First-principles data

the reaction MoF* + H* → Mo* + HF* on Mo(110) by r2SCAN+rVV10//rev-vdW-DF2 (remark: the same calculation in rev-vdW-DF2 missed its lab check; the saddle is only one stage's, and another may be higher; DFT didn't follow the whole path) => activation energy relative to the separately adsorbed reactants 2.04 eV
c-[C(C(CH)(CH3))CHCHC(CH3)CHCH]* + O* → c-[C(C(C)(CH3))CHCHC(CH3)CHCH]* + OH* on Ru(0001) by RPBE//rev-vdW-DF2 => activation energy relative to the separately adsorbed reactants 1.48 eV